compound; case; theory; remark; result
amorphous 5:1:3 indium-gallium-zinc oxide; "In atom (bonded to 6 O; to 5 O without the defect; 2.67 Å from the defect) at interstitial H (charge -1; as a hydroxyl; nearest metals Zn at 2.4 Å, In at 2.6 Å, Zn at 2.6 Å, In at 2.7 Å and Zn at 2.9 Å)"; r²SCAN; "not checked against measurements; a learned potential made the glass; it may ionize in a larger cell; metals trap two of the electrons, and in HSE06 such forms are almost never as stable as charge +1; includes a lasting rearrangement of the glass; without the cell's charged background, about 0.2 eV higher per unit of positive charge; with the core hole its sign may differ"; "initial-state contribution to the In 1s binding energy shift from the average over In atoms in the defect-free film -0.31 eV; initial-state In 1s core-level shift (CLS) from the same atom's binding energy in the pristine structure -0.08 eV"
InGaZnO4 in a low-density amorphous state at 5.24 g/cm³; "In atom (with a share of the trapped electrons; neighbours O at 2.10, 2.12 and 2.19 Å; nearest metal Zn at 2.53 Å; 1.8 Å from the defect) at an O vacancy (charge 0; the missing O was bonded to 2 In and 1 Zn; nearest metals In at 1.8 Å, Zn at 2.1 Å, In at 2.5 Å, Ga at 3.1 Å and Ga at 3.6 Å)"; r²SCAN; "not checked against measurements; a learned potential made the glass; with the core hole its sign may differ"; "initial-state contribution to the In 1s binding energy shift from the average over In atoms in the defect-free film 0.49 eV; initial-state In 1s core-level shift (CLS) from the same atom's binding energy in the pristine structure 0.23 eV"
amorphous 10:1:1 indium-gallium-zinc oxide; "In atom (bonded to 5 O; 2.80 Å from the defect) at interstitial H (charge +1; as a hydroxyl; nearest metals In at 2.7 Å, In at 2.7 Å, In at 2.8 Å, In at 2.8 Å and In at 2.9 Å)"; r²SCAN; "not checked against measurements; a learned potential made the glass; without the cell's charged background, about 0.2 eV higher per unit of positive charge; with the core hole its sign may differ"; "initial-state contribution to the In 1s binding energy shift from the average over In atoms in the defect-free film 0.32 eV; initial-state In 1s core-level shift (CLS) from the same atom's binding energy in the pristine structure 0.21 eV"
amorphous In-Ga oxide (In:Ga = 1:1); "In atom (bonded to 5 O; 2.87 Å from the defect) at interstitial H (charge -1; as H on metal; nearest metals Ga at 1.6 Å, Ga at 2.5 Å, Ga at 2.5 Å, In at 2.9 Å and Ga at 3.2 Å)"; r²SCAN; "not checked against measurements; a learned potential made the glass; usually not the lowest form at this charge; without the cell's charged background, about 0.2 eV higher per unit of positive charge; with the core hole its sign may differ"; "initial-state contribution to the In 1s binding energy shift from the average over In atoms in the defect-free film -0.10 eV; initial-state In 1s core-level shift (CLS) from the same atom's binding energy in the pristine structure 0.05 eV"
amorphous In-Ga-Zn oxide (In:Ga:Zn = 2:3:1); "In atom (bonded to 5 O; to 6 O without the defect; 2.38 Å from the defect) at an O vacancy (charge +2; the missing O was bonded to 2 In, 1 Ga and 1 Zn; nearest metals Ga at 1.7 Å, Zn at 2.1 Å, In at 2.4 Å, In at 2.5 Å and In at 3.5 Å)"; r²SCAN; "not checked against measurements; a learned potential made the glass; includes a lasting rearrangement of the glass; without the cell's charged background, about 0.2 eV higher per unit of positive charge; with the core hole its sign may differ"; "initial-state contribution to the In 1s binding energy shift from the average over In atoms in the defect-free film 0.15 eV; initial-state In 1s core-level shift (CLS) from the same atom's binding energy in the pristine structure 0.26 eV"
amorphous 4:2:3 indium-gallium-zinc oxide; "In atom (bonded to 6 O; 3.09 Å from the defect) at interstitial H (charge +1; as a hydroxyl; nearest metals Ga at 2.3 Å, Zn at 2.4 Å, Ga at 2.8 Å, In at 3.1 Å and Zn at 3.2 Å)"; r²SCAN; "not checked against measurements; a learned potential made the glass; without the cell's charged background, about 0.2 eV higher per unit of positive charge; with the core hole its sign may differ"; "initial-state contribution to the In 1s binding energy shift from the average over In atoms in the defect-free film 0.25 eV; initial-state In 1s core-level shift (CLS) from the same atom's binding energy in the pristine structure 0.02 eV"
a-In2O3; "In atom (bonded to 6 O; to 5 O without the defect; 2.65 Å from the defect) at interstitial H (charge -1; as a hydroxyl; nearest metals In at 2.6 Å, In at 2.6 Å, In at 2.8 Å, In at 2.9 Å and In at 3.0 Å)"; r²SCAN; "not checked against measurements; a learned potential made the glass; it may ionize in a larger cell; metals trap two of the electrons, and in HSE06 such forms are almost never as stable as charge +1; includes a lasting rearrangement of the glass; without the cell's charged background, about 0.2 eV higher per unit of positive charge; with the core hole its sign may differ"; "initial-state contribution to the In 1s binding energy shift from the average over In atoms in the defect-free film 0.46 eV; initial-state In 1s core-level shift (CLS) from the same atom's binding energy in the pristine structure 0.05 eV"
amorphous 2:1:1 indium-gallium-zinc oxide; "In atom (neighbours O at 2.11, 2.15, 2.17, 2.23, 2.36 and 2.47 Å; nearest metal Ga at 3.12 Å), defect-free, quenched sample 3"; r²SCAN; "not checked against measurements; a learned potential made the glass"; initial-state contribution to the In 1s binding energy shift from the average over In atoms in the defect-free film 0.21 eV
amorphous 3:1:1 indium-gallium-zinc oxide; "In atom (bonded to 5 O; 3.88 Å from the defect) at an O vacancy (charge +2; the missing O was bonded to 2 In, 1 Ga and 1 Zn; nearest metals Zn at 2.1 Å, In at 2.5 Å, In at 2.5 Å, Ga at 2.7 Å and In at 3.5 Å)"; r²SCAN; "not checked against measurements; a learned potential made the glass; includes a lasting rearrangement of the glass; without the cell's charged background, about 0.2 eV higher per unit of positive charge; with the core hole its sign may differ"; "initial-state contribution to the In 1s binding energy shift from the average over In atoms in the defect-free film 0.11 eV; initial-state In 1s core-level shift (CLS) from the same atom's binding energy in the pristine structure 0.11 eV"
amorphous In-Ga-O with In:Ga = 3:1; "In atom (bonded to 5 O; 2.58 Å from the defect) at interstitial H (charge +1; as a hydroxyl; nearest metals Ga at 2.4 Å, In at 2.5 Å, Ga at 2.5 Å, In at 2.6 Å and In at 3.3 Å)"; r²SCAN; "not checked against measurements; a learned potential made the glass; without the cell's charged background, about 0.2 eV higher per unit of positive charge; with the core hole its sign may differ"; "initial-state contribution to the In 1s binding energy shift from the average over In atoms in the defect-free film -0.06 eV; initial-state In 1s core-level shift (CLS) from the same atom's binding energy in the pristine structure 0.13 eV"